- ReMnGe2 (space group R3): r²SCAN energy of formation 0.0 eV/atom